First-principles data

- amorphous Ru54Ta36C10, melt-quenched, atoms at rest: r²SCAN + Kubo-Greenwood on PBEsol geometries (remark: this method missed its lab check on glasses; a learned potential made the glass) ρ(T → 0) 150 micro-ohm cm
- Mo (Im-3m), randomly distributed substitutional Ge on Mo sites, 3.0 per 100 lattice sites, atoms at rest, averaged over directions: r²SCAN + Kubo-Greenwood on PBEsol geometries residual (zero-temperature) resistivity 21.9 micro-ohm cm, residual electrical resistivity normalized by defect concentration 7.3 μΩ cm per % of sites
- RuAl (Pm-3m), randomly distributed substitutional Nb on Al sites, 2.8 per 100 lattice sites, or 6% of the Al sites, atoms at rest, averaged over directions: PBEsol + Kubo-Greenwood residual (zero-temperature) resistivity 12.8 micro-ohm cm, residual electrical resistivity normalized by defect concentration 4.5 μΩ cm per % of sites
- amorphous Ru54Si36O10, melt-quenched, atoms at rest: r²SCAN + Kubo-Greenwood on PBEsol geometries (remark: this method missed its lab check on glasses; its elements have begun to separate, so it may depend on the cell's size; a learned potential made the glass) ρ(T → 0) 259 micro-ohm cm
- CuAl2 (I4/mcm), randomly placed Nb atoms on Al sites, 2.9 per 100 lattice sites, or 4% of the Al sites, atoms at rest, averaged over directions: LDA + Kubo-Greenwood on PBEsol geometries (remark: many defects may have changed form on relaxing) residual (zero-temperature) resistivity 42.9 micro-ohm cm, residual electrical resistivity normalized by defect concentration 15 μΩ cm per % of sites
- NiAl (Pm-3m), randomly distributed substitutional B on Al sites, 11.8 per 100 lattice sites, or 24% of the Al sites, atoms at rest, averaged over directions: PBEsol + Kubo-Greenwood (remark: the lattice partly rebuilt itself on relaxing; not fully relaxed) residual (zero-temperature) resistivity 76.1 micro-ohm cm, residual electrical resistivity normalized by defect concentration 6.5 μΩ cm per % of sites
- Sc₂Al (P6₃/mmc), random distribution of aluminum vacancies, 5.9 per 100 lattice sites, or 18% of the Al sites, atoms at rest, averaged over directions: PBEsol + Kubo-Greenwood (remark: many defects may have changed form on relaxing) residual (zero-temperature) resistivity 174 micro-ohm cm, residual electrical resistivity normalized by defect concentration 30 μΩ cm per % of sites
- TiSi₂ (Fddd), randomly distributed substitutional Nb on Ti sites, 6.2 per 100 lattice sites, or 19% of the Ti sites, atoms at rest, averaged over directions: r²SCAN + Kubo-Greenwood on PBEsol geometries (remark: the extrapolation to zero broadening is over 20% unsure) residual (zero-temperature) resistivity 10.6 micro-ohm cm, residual electrical resistivity normalized by defect concentration 1.7 μΩ cm per % of sites
- Ir (Fm-3m), randomly distributed substitutional Hf on Ir sites, 12.0 per 100 lattice sites, atoms at rest, averaged over directions: PBEsol + Kubo-Greenwood (remark: spin-orbit coupling, which is left out, would probably raise it) residual (zero-temperature) resistivity 44.8 micro-ohm cm, residual electrical resistivity normalized by defect concentration 3.7 μΩ cm per % of sites
- amorphous Ru₃₀Si₄₅N₂₅ (a-Ru₃₀Si₄₅N₂₅), melt-quenched, atoms at rest: PBEsol + Kubo-Greenwood (remark: the same calculation in r2SCAN missed its lab check on glasses; the true value may be far higher, owing to localization; glasses richer in Si come out far too low; quenched so fast that a real film may be bonded otherwise; a learned potential made the glass) ρ(T → 0) 692 micro-ohm cm
- Ru (P6₃/mmc), randomly distributed substitutional Re on Ru sites, 25.0 per 100 lattice sites, atoms at rest, averaged over directions: r²SCAN + Kubo-Greenwood on PBEsol geometries residual (zero-temperature) resistivity 13.3 micro-ohm cm, residual electrical resistivity normalized by defect concentration 0.53 μΩ cm per % of sites
- Al₃Sc (Pm-3m), randomly distributed substitutional Cl on Al sites, 2.9 per 100 lattice sites, or 4% of the Al sites, atoms at rest, averaged over directions: LDA + Kubo-Greenwood on PBEsol geometries residual (zero-temperature) resistivity 48.7 micro-ohm cm, residual electrical resistivity normalized by defect concentration 17 μΩ cm per % of sites
- CaSi2 (R-3m), randomly placed Si atoms on Ca sites, 6.1 per 100 lattice sites, or 18% of the Ca sites, atoms at rest, averaged over directions: r²SCAN + Kubo-Greenwood on PBEsol geometries (remark: the true value may be far higher, owing to localization; many defects may have changed form on relaxing; not fully relaxed) residual (zero-temperature) resistivity 311 micro-ohm cm, residual electrical resistivity normalized by defect concentration 51 μΩ cm per % of sites
- ZrN (Fm-3m), randomly distributed substitutional B on N sites, 2.9 per 100 lattice sites, or 6% of the N sites, atoms at rest, averaged over directions: PBEsol + Kubo-Greenwood residual (zero-temperature) resistivity 5.4 micro-ohm cm, residual electrical resistivity normalized by defect concentration 1.9 μΩ cm per % of sites
- CoSi2 (Fm-3m), randomly placed Ag atoms on Co sites, 2.9 per 100 lattice sites, or 9% of the Co sites, atoms at rest, averaged over directions: r²SCAN + Kubo-Greenwood on PBEsol geometries (remark: the extrapolation to zero broadening is over 20% unsure) residual (zero-temperature) resistivity 9.7 micro-ohm cm, residual electrical resistivity normalized by defect concentration 3.3 μΩ cm per % of sites
- Al (Fm-3m), randomly placed Zr atoms on Al sites, 12.0 per 100 lattice sites, atoms at rest, averaged over directions: LDA + Kubo-Greenwood on PBEsol geometries residual (zero-temperature) resistivity 66.9 micro-ohm cm, residual electrical resistivity normalized by defect concentration 5.6 μΩ cm per % of sites